[HSE06] 4H-SiC (P63mc), Si monovacancy neighboring O at an interstitial site, 4H polytype, charge -1, spin 1/2, on the hexagonal site of Si, about Cs symmetry, nucleus: C with 3 Si at 1.82 to 1.84 Å, with the most spin: ¹³C Fermi contact term a = 121 MHz, dipolar ¹³C hyperfine coupling constant T (A∥ = a_iso + 2T) = 61.6 MHz, net unpaired spin inside the atomic Voronoi polyhedron = 0.677 electrons, PAW-sphere s spin population of the atom = 0.029 electrons, atomic p spin population ρp (PAW sphere) = 0.349 electrons